Computed values

GeS₂ glass, reaction Ge-S + HCl → Ge-Cl + H-S of one molecule with one Ge-S bond, a single typical 2.27 Å bond between the attacked Ge (bound to 4 S) and the leaving S (bound to 2 Ge, bond angle 82°); transition-state theory on r2SCAN+rVV10 (remark: not checked against measurements; a learned potential made the glass; a higher saddle may lie on the way; no tunnelling or back reaction); decadic logarithm of the kinetic prefactor in s⁻¹ with the zero-point vibrational term at 900 °C 12.4
Ga₂O₃ glass, reaction Ga-O + H2 → Ga-H + H-O of one molecule with one Ga-O bond, single typical site: bond length 1.84 Å, Ga under attack with 5 O neighbors, departing O with 3 Ga neighbors and angles to the bond of 99° and 129°; transition-state theory on r2SCAN+rVV10 (remark: not checked against measurements; a learned potential made the glass; other bonds change too; reducing the cations instead may be far more favourable; the attacked bond doesn't fully break; no tunnelling or back reaction); decadic logarithm of the kinetic prefactor in s⁻¹ with the zero-point vibrational term at 25 °C 12.0; decadic logarithm of the kinetic prefactor in s⁻¹ with the zero-point vibrational term at 400 °C 11.9; decadic logarithm of the kinetic prefactor in s⁻¹ with the zero-point vibrational term at 900 °C 11.7
amorphous GeSe, reaction Ge-Ge + HF → Ge-F + H-Ge of one molecule with one Ge-Ge bond, at one 2.5 Å bond picked as typical, with the attacked Ge bonded to 2 Se and 2 Ge, and the leaving Ge to 2 Se and 2 Ge at angles of 92°, 99° and 144° to the bond; transition-state theory on r2SCAN+rVV10 (remark: not checked against measurements; a learned potential made the glass; no tunnelling or back reaction); decadic logarithm of the kinetic prefactor in s⁻¹ with the zero-point vibrational term at 900 °C 12.5
GeO₂ glass, reaction Ge-O + NH3 → Ge-NH2 + H-O of one molecule with one Ge-O bond, a single typical 1.77 Å bond between the attacked Ge (bound to 4 O) and the leaving O (bound to 2 Ge, bond angle 113°); transition-state theory on r2SCAN+rVV10 (remark: not checked against measurements; a learned potential made the glass; other bonds change too; includes the molecule's move from another atom, where it may react more easily; the attacked bond doesn't fully break; no tunnelling or back reaction); decadic logarithm of the kinetic prefactor in s⁻¹ with the zero-point vibrational term at 25 °C 13.6; log10 of the first-order rate constant in s⁻¹ at 400 °C for a molecule adjacent to the bond -2.9; decadic logarithm of the kinetic prefactor in s⁻¹ with the zero-point vibrational term at 400 °C 12.9; log10 of the first-order rate constant in s⁻¹ at 900 °C for a molecule adjacent to the bond 3.6; decadic logarithm of the kinetic prefactor in s⁻¹ with the zero-point vibrational term at 900 °C 12.7
amorphous Si4O5N2, reaction Si-N + HBr → Si-Br + H-N of one molecule with one Si-N bond, at one 1.73 Å bond picked as typical, with the attacked Si bonded to 2 O and 2 N, and the leaving N to 3 Si at angles of 107° and 129° to the bond; transition-state theory on r2SCAN+rVV10 (remark: not checked against measurements; a learned potential made the glass; the highest of 2 saddles; the attacked bond doesn't fully break; no tunnelling or back reaction); decadic logarithm of the kinetic prefactor in s⁻¹ with the zero-point vibrational term at 900 °C 12.1
fluorosilicate glass (SiOF) with 7% F (modelled as Si36F8O68), reaction Si-O + H2S → Si-SH + H-O of one molecule with one Si-O bond, at one 1.59 Å bond picked as typical, with the attacked Si bonded to 1 F and 3 O, and the leaving O to 2 Si at an angle of 153° to the bond; transition-state theory on r2SCAN+rVV10 (remark: not checked against measurements; the glass is a bond-switching model; rough, as the saddle's unstable mode wasn't resolved; the attacked bond doesn't fully break; no tunnelling or back reaction); decadic logarithm of the kinetic prefactor in s⁻¹ with the zero-point vibrational term at 25 °C 11.7; log10 of the first-order rate constant in s⁻¹ at 400 °C for a molecule adjacent to the bond -6.0; lg r at 400 °C (reaction frequency r per bond in s⁻¹, gas uptake equilibrated at 1 bar) -11.5; decadic logarithm of the kinetic prefactor in s⁻¹ with the zero-point vibrational term at 400 °C 11.6; log10 of the first-order rate constant in s⁻¹ at 900 °C for a molecule adjacent to the bond 1.4; lg r at 900 °C (reaction frequency r per bond in s⁻¹, gas uptake equilibrated at 1 bar) -4.5
amorphous SiC:H dielectric whose H atomic fraction is 42% (represented by Si₄₀C₄₄H₆₀), reaction Si-Si + HBr → Si-Br + H-Si of one molecule with one Si-Si bond, one typical site, d(Si–Si) = 2.31 Å, attacked Si coordination 1 H + 2 C + 1 Si, leaving Si coordination 2 C + 2 Si, angles to the bond at the leaving atom 103°, 113°, 114°; transition-state theory on r2SCAN+rVV10 (remark: not checked against measurements; the glass is a bond-switching model; other bonds change too; the highest of 2 saddles; no tunnelling or back reaction); decadic logarithm of the kinetic prefactor in s⁻¹ with the zero-point vibrational term at 25 °C 13.7; log10 of the first-order rate constant in s⁻¹ at 400 °C for a molecule adjacent to the bond 3.0; lg r at 400 °C (reaction frequency r per bond in s⁻¹, gas uptake equilibrated at 1 bar) -7.9; decadic logarithm of the kinetic prefactor in s⁻¹ with the zero-point vibrational term at 400 °C 13.3; log10 of the first-order rate constant in s⁻¹ at 900 °C for a molecule adjacent to the bond 7.2; lg r at 900 °C (reaction frequency r per bond in s⁻¹, gas uptake equilibrated at 1 bar) -2.1
amorphous SiO2 of ordinary density, built by bond switching, reaction Si-O + H2 → Si-H + H-O of one molecule with one Si-O bond, at one 1.64 Å bond picked for a low transition state, with the attacked Si bonded to 4 O, and the leaving O to 2 Si at an angle of 129° to the bond; transition-state theory on r2SCAN+rVV10 (remark: not checked against measurements; the glass is a bond-switching model; no tunnelling or back reaction); decadic logarithm of the kinetic prefactor in s⁻¹ with the zero-point vibrational term at 900 °C 10.9